Formula; Symmetry; System; Theory; Remark; Result
gaseous Fe(allyl)2⁻; -; quartet, anion of: bis(allyl)iron; ωB97M-V//ωB97X-D3(BJ); a ground state's spin is unsure; doublet-state electronic energy with respect to the quartet state 0.27 eV
amorphous mixed oxide of indium, gallium and zinc in the atomic proportions 2:3:1; -; "O atom (neighbours Ga at 1.86 Å (which has 4 O), Ga at 2.04 Å (4 O), Zn at 2.13 Å (4 O), In at 2.20 Å (6 O); 2.71 Å from the defect) at an O vacancy holding two H (charge 0; as two H on metals; the missing O was bonded to 1 In and 2 Ga; nearest metals Ga at 1.8 Å, In at 2.1 Å, Ga at 2.5 Å, Zn at 3.3 Å and Ga at 3.4 Å)"; HSE06 on r2SCAN geometries; "such values missed their lab check; a learned potential made the glass"; "nuclear quadrupole coupling constant C_Q of ¹⁷O -2.88 MHz; electric-field-gradient (EFG) asymmetry η 0.45"
In₃AlAs₄; P-43m, no. 215; substitutional antimony on the indium site (Sb_In), atomically ordered alloy; r2SCAN+rVV10; -; "antimony Bader net charge at a total defect charge of +2 0.61 e; antimony Bader net charge at a total defect charge of +1 0.61 e; antimony Bader net charge at a total defect charge of 0 0.60 e"
gas-phase ion-pair formation e⁻ + Y(EtCp)3 → Y(EtCp)2⁺ (rearranged) + EtCp⁻ + e⁻; -; -; r2SCAN-D4//ωB97X-D3(BJ); not checked against measurements; minimum energy thermochemically required for the reaction at 0 K 6.52 eV
the gas-phase reaction HfCl4 + SiH3OH → Hf(OSiH3)Cl3 + HCl; -; "second reactant: a molecular model of a lone silanol, in its smallest model; surface modeled: silica"; transition-state theory with Eckart tunneling on ωB97M-V//ωB97X-D3(BJ); not checked against measurements; "common logarithm of the limiting high-pressure reaction probability per collision at 100 °C -4.2; common logarithm of the limiting high-pressure reaction probability per collision at 200 °C -4.4; common logarithm of the limiting high-pressure reaction probability per collision at 300 °C -4.5; common logarithm of the limiting high-pressure reaction probability per collision at 400 °C -4.5"
gaseous Si(OSiH3)3(NHSiCl2(CH2CH2CH3)); -; -; ωB97X-D3(BJ); -; dipole moment μ 1.46 D
N-for-O substitution in amorphous In-Ga oxide with 1 In to every 5 Ga; -; in place of an O atom that had two Ga neighbors at 1.83 and 1.85 Å and one In neighbor at 2.13 Å; DD-PBE0; "a learned potential made the glass; not checked against measurements, and a related check on crystals missed; one site in one model"; "incorporation energy of ½N₂ into the O vacancy (initial charge 0, final charge -1, Fermi energy at the CBM, negative if exothermic) -1.13 eV; incorporation energy of ½N₂ into the O vacancy (initial charge +2, final charge -1, Fermi energy at the CBM, negative if exothermic) -4.25 eV"
Ti at the Σ5 (310)[001] symmetric tilt grain boundary in fcc Cu; -; substituted for Cu, areal solute concentration 1.24 atoms/nm²; LDA + Landauer transport; "the same calculation in r2SCAN missed its lab check on pure metals' clean boundaries; may not be converged; its magnetic state is unsure"; "specific resistance of the spin-up channel 0.612 fΩ m²; spin-down areal resistance 0.612 fΩ m²"